Calculated properties

- free-standing (100) slab of antipolar orthorhombic (Pbca) HfO2 with 6 cation layers, indexed on a 10.0 × 5.2 × 5.0 Å cell, with 2 NH3 taken up on each face per 26 Å² cell: r²SCAN+rVV10 (remark: not checked against measurements; sensitive to the arrangement of H; the k-mesh can miss a band edge) ionization energy averaged over both surfaces 4.84 eV
- M-phase (P21/c) ZrO2 (-101) film with 8 layers of metal ions and vacuum on both sides, with 1 NH3 taken up on each face per 35 Å² cell: r²SCAN+rVV10 (remark: not checked against measurements; sensitive to the arrangement of H; the k-mesh can miss a band edge) ionization energy averaged over both surfaces 5.58 eV, χ (mean of both faces) 1.50 eV, calculated bandgap (counting any surface states) 4.08 eV
- polar o-phase (Pca21) Hf0.5Zr0.5O2 (111) film with 3 layers of metal ions and vacuum on both sides, polar axis c, Hf and Zr in alternate planes, with 1 × (F⁻ added on the positive face and O replaced by F on the negative face) per 45 Å² cell: HSE06 on r²SCAN+rVV10 geometries (remark: this method missed its lab check; the k-mesh can miss a band edge) IE from the bulk valence band edge (P⁺ face) 8.43 eV, ionisation energy from the bulk band edge (polarisation's negative face) 8.00 eV
- free-standing rutile (P42/mnm) TiO2(101) slab with 6 cation layers, 2×1 cell, with 1 × (O replaced by 2 F) on each face per 50 Å² cell: r²SCAN+rVV10 (remark: not checked against measurements; the k-mesh can miss a band edge) ionization energy averaged over both surfaces 7.74 eV, χ (mean of both faces) 5.33 eV, calculated bandgap (counting any surface states) 2.41 eV
- a free-standing (11-20) film of 10 cation layers cut from wurtzite (P63mc) GaN, with 1 HF taken up on each face per 29 Å² cell: one-shot HSE06 on r²SCAN+rVV10 orbitals and geometries (remark: not checked against measurements; sensitive to the arrangement of H; the k-mesh can miss a band edge) ionization energy averaged over both surfaces 7.51 eV, χ (mean of both faces) 4.39 eV, calculated bandgap (counting any surface states) 3.12 eV
- a free-standing (100) film of 6 cation layers cut from polar orthorhombic (Pca21) ZrO2, polar axis c, 1×2 cell, bare, doped with 1 Sr for Zr and 1 O vacancy per 51 Å² cell, dopants in the outermost cation layer: r²SCAN+rVV10 (remark: not checked against measurements; the k-mesh can miss a band edge) ionization energy of the surface near the dopants 6.39 eV, VBM depth below the far-side vacuum level 7.59 eV, electron affinity of the surface near the dopants 2.38 eV, χ (surface far from the dopants) 3.58 eV, calculated bandgap (counting any surface states) 4.01 eV